ZrF<sub>4</sub>/Al(CH<sub>3</sub>)<sub>2</sub>Cl/H<sub>2</sub> thermal ALD of ZrAl<sub>3</sub> on Al-terminated D0₂₃ ZrAl<sub>3</sub>(110), doses: 10 Pa for 2 s then 100 Pa for 10 s then 100 Pa for 10 s, with 5 s purges; a mean-field microkinetic model on rev-vdW-DF2 (worse than guessing on published processes) (remark: this model missed its lab check; whether it grows is reversed if a metal atom can join or leave the film with one halogen; saturation is unsure, as dense layers rebuild the surface; etching, with solid ZrC favoured; that may be false, as this functional puts deposition too far uphill); net Al GPC at 300 °C: -0.60 atoms/nm²; net Zr GPC at 300 °C: -0.20 atoms/nm²